First-principles data

[r²SCAN] SnTe5, ultrathin sheet: WF = 5.1 eV
[GGA-PBE] Mn2ZnS4 (Fd-3m): magnetization M = 1.1 Bohr magnetons per atom
[PW91] SrAl4 (I4/mmm), +3% biaxial strain in the (110) plane: atomic volume = 24 A^3/atom
[PET-OMAD-S (machine-learned potential)] AlGa2In3Sb6 (Cm): VRH shear modulus G = 21.47 GPa, modulus of elasticity (Hill average) = 55.55 GPa
[revTPSS] PbGeSi2O8 (P3) (remark: doubtful: it includes the strain energy of another functional's geometry): ΔHf = -1.8 eV per atom
[GGA-PBEsol] Au3In2Sn (C2/m): density of states N(E) averaged over approximately EF ± 0.2 eV = 0.287 states/eV per atom
[GGA-PBE] Ni4Pd3 (R-3m), spin polarization neglected: energy with respect to the ferromagnetically initialized state = 64.56 meV per Ni atom
[HSE06@PBE] Mg2SSe (R3m): calculated E_gap = 3.7 eV
[GGA-PBEsol] HfTe2 (hafnium ditelluride) (P-3m1): ΔHf = -0.8 eV per atom
[GGA-PBE] CoBi2GeO6 (R3), -1.5% biaxial strain in the (0001) plane: magnetization M = 0.3 Bohr magnetons per atom
[PW91] RuSi2 (Fm-3m): density of states N(E) averaged over approximately EF ± 0.2 eV = 0.779 states/eV per atom, average Fermi velocity = 5.325 10⁵ m/s
[HSE06@PBE] AlAsO4 (aluminum arsenate) (I-4): calculated E_gap = 6.4 eV